Calculated properties

## TaAu5 (space group #189)
PET-MAD-S 1.6 (machine-learned potential) results
polycrystalline shear modulus in the Voigt-Reuss-Hill approximation: 43.27 GPa
Young's modulus (Voigt–Reuss–Hill average): 118.8 GPa
C11: 227.2 GPa
C12: 132.3 GPa
C13: 117.4 GPa
C33: 217.0 GPa

## ZrTi2Ru3 (space group #123)
PET-OMAD-S (machine-learned potential) results
polycrystalline shear modulus in the Voigt-Reuss-Hill approximation: 88.18 GPa
Young's modulus (Voigt–Reuss–Hill average): 230.2 GPa
C11: 360.8 GPa
C12: 99.68 GPa
C13: 121.7 GPa
C33: 363.9 GPa

## CaTiIr2 (space group P4/mmm)
MACE-MPA-0 (machine-learned potential) results
polycrystalline shear modulus in the Voigt-Reuss-Hill approximation: 51.92 GPa
Young's modulus (Voigt–Reuss–Hill average): 138.8 GPa
C11: 215.3 GPa
C12: 89.91 GPa
C13: 104.2 GPa
C33: 257.1 GPa

## K2SnPbF6 (space group #6)
PET-MAD-S 1.6+D3(BJ) (machine-learned potential) results
polycrystalline shear modulus in the Voigt-Reuss-Hill approximation: 8.55 GPa
Young's modulus (Voigt–Reuss–Hill average): 22.11 GPa
highest Γ-point phonon frequency of the simulation cell: 500.7 cm⁻¹
polycrystalline Poisson's ratio ν (Hill average): 0.293
longitudinal sound speed in the polycrystalline material: 2.586 km/s
speed of sound (shear waves, polycrystal): 1.400 km/s

## Hf2C (space group #166)
PET-OMAD-S (machine-learned potential) results
polycrystalline shear modulus in the Voigt-Reuss-Hill approximation: 67.51 GPa
Young's modulus (Voigt–Reuss–Hill average): 172.1 GPa
C11: 267.1 GPa
C12: 72.63 GPa
C13: 49.95 GPa
C33: 266.1 GPa

## ZrVRu2 (space group #123)
PET-OMat-S (machine-learned potential) results
polycrystalline shear modulus in the Voigt-Reuss-Hill approximation: 57.16 GPa
Young's modulus (Voigt–Reuss–Hill average): 156.3 GPa
C11: 329.6 GPa
C12: 112.5 GPa
C13: 162.3 GPa
C33: 242.6 GPa

## Ga5PAs2Sb2 (space group #44)
PET-OMat-S (machine-learned potential) results
polycrystalline shear modulus in the Voigt-Reuss-Hill approximation: 34.23 GPa
Young's modulus (Voigt–Reuss–Hill average): 85.00 GPa
polycrystalline Poisson's ratio ν (Hill average): 0.242
empirically estimated Vickers hardness: 5.168 GPa
longitudinal sound speed in the polycrystalline material: 4.475 km/s
speed of sound (shear waves, polycrystal): 2.612 km/s

## Ca3AlO (space group Pm-3m)
PET-OMAD-S (machine-learned potential) results
polycrystalline shear modulus in the Voigt-Reuss-Hill approximation: 37.25 GPa
Young's modulus (Voigt–Reuss–Hill average): 90.49 GPa
C11: 86.07 GPa
C12: 36.28 GPa
C44: 48.79 GPa
polycrystalline Poisson's ratio ν (Hill average): 0.215

## BaAu3Ga2 (space group P6/mmm)
MACE-MPA-0 (machine-learned potential) results
polycrystalline shear modulus in the Voigt-Reuss-Hill approximation: 18.48 GPa
Young's modulus (Voigt–Reuss–Hill average): 50.68 GPa
C11: 82.43 GPa
C12: 45.35 GPa
C13: 59.57 GPa
C33: 112.8 GPa

## YTa3Al8 (space group R3m)
MACE-MPA-0 (machine-learned potential) results
polycrystalline shear modulus in the Voigt-Reuss-Hill approximation: 82.30 GPa
Young's modulus (Voigt–Reuss–Hill average): 209.9 GPa
C11: 264.0 GPa
C12: 108.8 GPa
C13: 93.61 GPa
C33: 281.1 GPa

## Ag2CdSiTe4 (space group #121)
PBEsol results
polycrystalline shear modulus in the Voigt-Reuss-Hill approximation: 15.05 GPa
Young's modulus (Voigt–Reuss–Hill average): 40.90 GPa
C11: 61.27 GPa
C12: 41.77 GPa
C13: 42.30 GPa

## Ca2SiF8 (space group C2/m)
PBEsol results
polycrystalline shear modulus in the Voigt-Reuss-Hill approximation: 25.78 GPa
Young's modulus (Voigt–Reuss–Hill average): 69.08 GPa
polycrystalline Poisson's ratio ν (Hill average): 0.340
longitudinal sound speed in the polycrystalline material: 5.761 km/s
speed of sound (shear waves, polycrystal): 2.837 km/s

## Cu2InGaO4 (space group #10)
PBEsol results
polycrystalline shear modulus in the Voigt-Reuss-Hill approximation: 47.18 GPa
Young's modulus (Voigt–Reuss–Hill average): 127.9 GPa
polycrystalline Poisson's ratio ν (Hill average): 0.356
longitudinal sound speed in the polycrystalline material: 5.764 km/s
speed of sound (shear waves, polycrystal): 2.726 km/s

## AgCr4NiTe8 (space group #216)
PET-OMat-S (machine-learned potential) results
polycrystalline shear modulus in the Voigt-Reuss-Hill approximation: 14.98 GPa
Young's modulus (Voigt–Reuss–Hill average): 41.02 GPa
C11: 77.92 GPa
C12: 39.50 GPa
C44: 12.67 GPa
polycrystalline Poisson's ratio ν (Hill average): 0.369

## In3Ga2As2Sb3 (space group #160)
PET-MAD-S 1.6+D3(BJ) (machine-learned potential) results
polycrystalline shear modulus in the Voigt-Reuss-Hill approximation: 26.21 GPa
Young's modulus (Voigt–Reuss–Hill average): 67.17 GPa
C11: 89.82 GPa
C12: 33.83 GPa
C13: 27.80 GPa
C33: 102.1 GPa

## Sc3RuRh2Ga3 (space group P-62m)
PET-OMAD-S (machine-learned potential) results
polycrystalline shear modulus in the Voigt-Reuss-Hill approximation: 42.10 GPa
Young's modulus (Voigt–Reuss–Hill average): 113.7 GPa
C11: 194.8 GPa
C12: 122.2 GPa
C13: 100.5 GPa
C33: 135.8 GPa